DFT results

DFT (r2SCAN) gives Ge on Al's site in AlSb [F-43m] (charge +1) a distance from Ge to Sb (the 4 nearest Sb) of 2.69 Å and a stretching force constant between Ge and Sb (the 4 nearest Sb) of 5.1 eV/Å².
DFT (r2SCAN) predicts that Ge_{Ga} in GaSb (defect charge of +1) has a distance from Ge to Sb (the 4 nearest Sb) of 2.68 Å and a stretching force constant between Ge and Sb (the 4 nearest Sb) of 5.2 eV/Å².